DFT results

| Crystal | System | Method | Remark | Result |
|---|---|---|---|---|
| sliding vdW heterobilayer (top layer MgCl₂, bottom layer HfS₂, 0° twist, initial stacking AbC AbC, final stacking AbC BcA) | atomic planes listed from the bottom, A/B/C for anions, layers strained to share one in-plane unit cell | r²SCAN+rVV10 | not checked against measurements | lattice constant 3.622 Å; biaxial strain of the HfS2 layer -0.14 %; biaxial strain of the MgCl2 layer 0.26 %; change in the electrostatic potential step (vacuum above minus below) -32.6 mV; switchable 2D polarization (half the magnitude of the change in the vertical dipole per area) 0.145 pC/m; interlayer binding energy (in AbC AbC stacking) 13.35 meV/Å² |
| an α-In2Se3-type monolayer of In2Te3 | relaxed from a polar start, fourfold metal below and sixfold above | LDA | not checked against measurements; another form is lower than the polar one | lattice constant 4.267 Å; thickness between its outer atomic planes 7.28 Å; height of the middle anion above the metals' mean 0.473 Å; out-of-plane 2D polarization (positive upward) -8.19 pC/m; electrostatic potential step (vacuum above minus below) -0.925 V |
| bilayer of GaSe-type GaInTe2 (Te-In-Ga-Te from the bottom) on GaSe-type GaInTe2 (Te-Ga-In-Te from the bottom) sliding from AbbA BaaB to AbbA CbbC stacking | sites labeled bottom to top, uppercase for anions and lowercase for cations | optB86b-vdW | not checked against measurements | lattice constant (fixed at the lone layer's) 4.192 Å |
| ZrSSe (Se-Zr-S from the bottom) on HfSe₂ bilayer sliding from AbC AcB to AbC BaC stacking | atomic planes listed from the bottom, A/B/C for anions, layers strained to share one in-plane unit cell | optB86b-vdW | not checked against measurements | lattice constant 3.718 Å; change in the electrostatic potential step (vacuum above minus below) -173.9 mV; switchable 2D polarization (half the magnitude of the change in the vertical dipole per area) 0.770 pC/m |
| 1L CuYP₂S₆ (CuInP₂S₆ prototype) | P↑, relaxed from a polar initial configuration | r²SCAN+rVV10 | another form is lower than the polar one | lattice constant 6.200 Å |
| an antiparallel bilayer of H-WTe2 on SnS2 sliding from AbC AcA to AbC BaB stacking | sites lettered from the bottom, anions in capitals, strained to a common lattice | LDA | not checked against measurements | lattice constant 3.540 Å |
| AbbA BaaB AbbA BaaB-stacked 4-layer GaSe | sites labeled bottom to top, uppercase for anions and lowercase for cations | r²SCAN+rVV10 | - | lattice constant (fixed at the lone layer's) 3.751 Å |
| bilayer of HfSSe (S-Hf-Se from the bottom) on HfSSe (Se-Hf-S from the bottom) sliding from AcB CaB to AcB AbC stacking | sites labeled bottom to top, uppercase for anions and lowercase for cations | r²SCAN+rVV10 | not checked against measurements | lattice constant (fixed at the lone layer's) 3.687 Å; magnitude of the electrostatic potential step across a lone HfSSe layer on this lattice 0.055 V; change in the electrostatic potential step (vacuum above minus below) 27.3 mV; switchable 2D polarization (half the magnitude of the change in the vertical dipole per area) 0.121 pC/m; interlayer binding energy 16.12 meV/Å²; sliding barrier 12.30 meV per unit cell |
| bilayer of α-In2Se3-type Al2Te3 (fourfold side down) sliding from AbBcA BaAcB to AbBcA CbBaC stacking | sites labeled bottom to top, uppercase for anions and lowercase for cations | r²SCAN+rVV10 | - | lattice constant (fixed at the lone layer's) 4.085 Å |
| bilayer of α-In2Se3-type Al2Se3 (fourfold side down) sliding from AbBcA BaAcB to AbBcA CbBaC stacking | sites labeled bottom to top, uppercase for anions and lowercase for cations | r²SCAN+rVV10 | - | lattice constant (fixed at the lone layer's) 3.748 Å |
| a 6-layer stack of MoS2 in AbA BcB CaC AbA CaC AbA stacking | sites lettered from the bottom, anions in capitals | LDA | not checked against measurements | lattice constant (fixed at the lone layer's) 3.120 Å; electrostatic potential step (vacuum above minus below) -251.1 mV; out-of-plane 2D polarization (positive upward) -2.223 pC/m |
| PtSSe (S-Pt-Se from the bottom) on ZrS₂ bilayer sliding from AbC AcB to AbC BaC stacking | atomic planes listed from the bottom, A/B/C for anions, layers strained to share one in-plane unit cell | rev-vdW-DF2 | not checked against measurements | lattice constant 3.643 Å; change in the electrostatic potential step (vacuum above minus below) -143.8 mV; switchable 2D polarization (half the magnitude of the change in the vertical dipole per area) 0.637 pC/m |